First-principles data

a bilayer of GaSe-type Ga2SSe (Se-Ga-Ga-S from the bottom) on SnS2 with its upper layer shifted 5/6 of the cell's long diagonal from AbC CaaC stacking (sites lettered bottom to top, anions in capitals, strained to a common lattice, AbC AbbA at 1/3) was studied in r2SCAN+rVV10 (remark: not checked against measurements), where its energy relative to AbC AbbA stacking equals 41.36 meV per unit cell, its interlayer spacing between the facing atomic planes equals 3.574 Å and its electrostatic potential step (vacuum above minus below) equals -195.5 mV.